{"formula": "MoSeTe", "case": "two-dimensional crystal, +3% uniaxial strain along the shortest lattice vector, other dimensions fixed", "xc": "PBE", "lowest optical phonon at the zone centre (negative if imaginary) [cm⁻¹]": 131.6}
{"formula": "CdNiMn2Sb2", "sg": "No. 160", "case": "-1% isotropic strain within the (10-10) plane", "xc": "MACE-MPA-0 (machine-learned potential)", "energy relative to the unstrained cell [meV/atom]": 0.870, "mean in-plane stress, positive in tension [GPa]": -0.637}
{"formula": "Ni2Pt3MnRu2", "sg": "No. 65", "xc": "PET-OMat-S (machine-learned potential)", "remark": "without LO-TO splitting", "top optical phonon [cm⁻¹]": 224}
{"formula": "SnSi2Ge3", "sg": "No. 156", "case": "ε = -1.5% along [1-100], all other strain components zero", "xc": "GFN1-xTB (tight binding)", "energy relative to the unstrained cell [meV/atom]": 1.984, "uniaxial stress, positive in tension [GPa]": -1.612}
{"formula": "InAl5Te3Se3", "case": "two-dimensional crystal, under an in-plane biaxial strain of +4%", "xc": "revPBE", "remark": "doubtful", "electron affinity [eV]": 3.93}
{"formula": "TiN", "case": "+0.75% isotropic strain within the (001) plane", "xc": "r2SCAN+rVV10", "lowest optical phonon at the zone centre (negative if imaginary) [cm⁻¹]": 507.9}
{"formula": "GaSb", "sg": "No. 166", "case": "P = 2 GPa", "xc": "LDA", "volume [Å³ per atom]": 21.7}
{"formula": "CuGaSTe", "sg": "I212121", "case": "-2.4% biaxial strain in the (010) plane", "xc": "PET-OMAD-S (machine-learned potential)", "energy relative to the unstrained cell [meV/atom]": 6.002, "mean in-plane stress, positive in tension [GPa]": -1.804}
{"formula": "beta-Sn3N4", "sg": "No. 176", "xc": "HSE06@PBE", "calculated band gap [eV]": 1.31, "experiment": "Sn3N4 (γ, spinel, Fd-3m): band gap 1.6 eV (direct, approximate)"}
{"formula": "Nb2GeAs", "sg": "P63/mmc", "xc": "PW91", "calculated band gap [eV]": 0.00}
{"formula": "HfGeO4", "sg": "I-4m2", "xc": "PBE", "elastic constant C33 [GPa]": 244.2, "elastic constant C44 [GPa]": 46.31, "Poisson's ratio (Hill average)": 0.346, "longitudinal speed of sound in a polycrystal [km/s]": 6.024, "transverse speed of sound in a polycrystal [km/s]": 2.921, "elastic Debye temperature [K]": 419.8}
{"formula": "Hf2SSe3", "case": "sheet", "xc": "PBE", "electron affinity [eV]": 5.04}
{"formula": "AlGaAsSb", "sg": "No. 25", "case": "-1% isotropic strain within the (001) plane", "xc": "PBE", "lattice constant a [Å]": 4.188, "lattice constant b [Å]": 4.195, "lattice constant c [Å]": 6.033, "density [g/cm³]": 4.596, "mean distance to the nearest neighbour [Å]": 2.549, "shortest distance from Al to its first shell of neighbours [Å]": 2.511}
{"formula": "AlGa", "sg": "No. 166", "case": "+1.5% isotropic strain within the (10-10) plane", "xc": "PBE", "volume [Å³ per atom]": 17.7}
{"formula": "cubic perovskite SnPbO3", "sg": "No. 221", "xc": "PBE", "energy of formation [eV per atom]": -1.33}
{"formula": "MoW7", "sg": "No. 12", "case": "-2.4% isotropic strain within the (001) plane", "xc": "GFN1-xTB (tight binding)", "volume [Å³ per atom]": 16.7}
{"formula": "MgO", "xc": "LDA", "Poisson's ratio (Hill average)": 0.187, "longitudinal speed of sound in a polycrystal [km/s]": 9.778, "transverse speed of sound in a polycrystal [km/s]": 6.066, "elastic Debye temperature [K]": 956.7, "experiment": "Poisson's ratio 0.182 (rock salt, 298 K, Hill average of single-crystal elastic constants, ultrasonic pulse), longitudinal speed of sound 9.68 km/s (periclase, 298 K, isotropic average from elastic moduli), transverse speed of sound 6.05 km/s (periclase, 298 K, isotropic aggregate (VRH)), Debye temperature 936 K (periclase, 298 K, from elastic constants, from room-temperature elastic moduli)"}
{"formula": "SnSi4C5", "sg": "No. 82", "xc": "PET-OMat-S (machine-learned potential)", "remark": "without LO-TO splitting", "top optical phonon [cm⁻¹]": 802}
{"formula": "SiGe", "sg": "No. 186", "case": "constrained to the SiSn lattice", "xc": "MACE-MPA-0 (machine-learned potential)", "elastic constant C44 [GPa]": 26.87, "Poisson's ratio (Hill average)": 0.100, "longitudinal speed of sound in a polycrystal [km/s]": 4.565, "transverse speed of sound in a polycrystal [km/s]": 3.042, "elastic Debye temperature [K]": 328.6}
{"formula": "CuNiCo2", "sg": "No. 160", "xc": "EAM (force field)", "lowest optical phonon at the zone centre (negative if imaginary) [cm⁻¹]": 90.86}
{"formula": "Al3In3N5P", "sg": "No. 156", "case": "+1.5% isotropic strain within the (0001) plane", "xc": "r2SCAN+rVV10", "energy relative to the unstrained cell [meV/atom]": 5.062, "mean in-plane stress, positive in tension [GPa]": 3.846}
{"formula": "Cu2K3Rb3O2", "sg": "No. 115", "xc": "SevenNet-0 (machine-learned potential)", "volume [Å³ per atom]": 33.4}
{"formula": "LiBr", "case": "two-dimensional crystal", "xc": "vdW-DF", "mean in-plane Young's modulus of the sheet [N/m]": 10.95}
{"formula": "PbZnPSb", "sg": "No. 25", "xc": "PBEsol", "energy of formation [eV per atom]": 0.11}